Within r²SCAN+rVV10, the hexagonal Mo$_{2}$GaC(10-10)/tetragonal CdSnAs$_{2}$(101) interface (remark: this method failed a lab check: work of separation) is found to have a W$_{sep}$ of 1.27 J m⁻².